PBEsol predicts that Sc4SiGeS2 in Cmmm has a formation energy of -1.40 eV/atom.
rev-vdW-DF2 gives ZnIn2S4 in P63mc a formation energy of -0.67 eV/atom.
HSE06 gives Ga7N2As3Sb2 in R3m a density of states within about 0.4 eV of the Fermi level of 0.092 states/eV per atom.
SevenNet-l3i5 (machine-learned potential) gives MgBeMn2Te4 in Cm (remark: doubtful) a formation energy of -0.34 eV/atom.
PBEsol gives RhCoCdAl in F-43m an elastic constant C44 of 78.32 GPa, a Poisson's ratio (Hill average) of 0.342, a longitudinal speed of sound in a polycrystal of 5.391 km/s, a transverse speed of sound in a polycrystal of 2.641 km/s and an elastic Debye temperature of 367.5 K.
PET-OMAD-S (machine-learned potential) gives Hf3TiRh4Si4 in Cc a bulk modulus of 180 GPa.
r2SCAN+rVV10 predicts that Mg2LaBiO6 in R3 (R3-type order, 25% pairs of dissimilar atoms) (remark: doubtful: it includes the strain energy of another functional's geometry) has an energy relative to the R3 order with 100% unlike pairs of 37.70 meV/atom.
r2SCAN gives CoB in I41/amd (-1% (001) biaxial strain) (remark: doubtful: the average over energy may be far from the value at the Fermi level itself, and can even change the other way) a density of states within about 0.2 eV of the Fermi level of 0.632 states/eV per atom.
r2SCAN predicts that In2Ti2Al3Sb7 in R3m has a density of states within about 0.4 eV of the Fermi level of 0.250 states/eV per atom, a spin polarisation near the Fermi level of 31.94 % and a largest spin moment on one atom of 1.121 μB.
optB88-vdW gives Al2NP in Cm a hole mass (harmonic mean over directions) of 0.454 m_e.
N12-SX gives Bi2SSeTe in Pm a calculated band gap of 0.87 eV.
r2SCAN gives Cr3Se4 in R-3 (constrained to the Mo3Se4 lattice) a density of states within about 0.4 eV of the Fermi level of 0.632 states/eV per atom.
BLYP predicts that LiNbRhTl in F-43m has a hole mass (harmonic mean over directions) of 0.304 m_e, a shear modulus (Hill average) of 37.83 GPa, a Young's modulus (Hill average) of 102.4 GPa, an elastic constant C11 of 148.5 GPa and an elastic constant C12 of 99.99 GPa.
PBEsol predicts that Mg2Hg3ZnS6 in P3m1 has an elastic constant C13 of 44.36 GPa, an elastic constant C33 of 100.7 GPa, an elastic constant C44 of 14.93 GPa, a Poisson's ratio (Hill average) of 0.369, a longitudinal speed of sound in a polycrystal of 3.963 km/s and a transverse speed of sound in a polycrystal of 1.805 km/s.
SevenNet-l3i5+D3(BJ) (machine-learned potential) predicts that MgHgZnS3 in Imm2 has a formation energy of -0.84 eV/atom.
r2SCAN predicts that CoNiAl2 in Fm-3m has a net magnetic moment of 0.31 μB/atom.